[DFT-PBEsol] Ca2TiIr3 [P63/mmc], Mn substituting for Ti, 1 in 6: lattice constant a = 5.518 Å, lattice constant c = 8.015 Å, mean distance from the doped site to its 6 nearest neighbours = 2.567 Å, change in volume per atom = -0.547 %
[rVV10] PNF₂ [#36], germanium substituting for nitrogen, site fraction 1/8: lattice constant a = 8.478 Å, lattice constant b = 5.840 Å, lattice constant c = 5.138 Å, mean distance from the doped site to its 2 nearest neighbours = 2.388 Å, change in volume per atom = 15.45 %
[DFT-r2SCAN] zincblende Si₀.₅Ge₀.₅ [#216], selenium substituting for silicon, site fraction 1/27: lattice constant a = 5.558 Å, mean distance from the doped site to its 4 nearest neighbours = 2.588 Å, change in volume per atom = 0.675 %
[DFT-r2SCAN] Hf₄Zr₂TiN₇ [#160], oxygen substituting for nitrogen (site 4 of 7), 14.3% O substitution: lattice constant a = 3.176 Å, lattice constant c = 55.20 Å, mean distance from the doped site to its 6 nearest neighbours = 2.339 Å, change in volume per atom = 0.244 %
[DFT-PBEsol] Mg₅Si₃ [#140], lead substituting for silicon (5-fold site), 8.33% Pb substitution: lattice constant a = 6.807 Å, lattice constant c = 13.55 Å, mean distance from the doped site to its nearest neighbour = 2.668 Å, change in volume per atom = 2.355 %
[DFT-r2SCAN] Li₄CaSb₂ [#166]: lattice constant a = 4.666 Å, lattice constant c = 24.37 Å
[DFT-r2SCAN] Mn₂NiO₈, sheet: lattice constant a = 4.941 Å, height between the outermost atoms = 6.514 Å
[DFT-r2SCAN] NiAgAl₃ [#107], indium substituting for aluminum (next to 4 Ag and 8 Al), site fraction 1/15: lattice constant a = 2.809 Å, lattice constant c = 18.87 Å, mean distance from the doped site to its 12 nearest neighbours = 2.961 Å, change in volume per atom = 2.533 %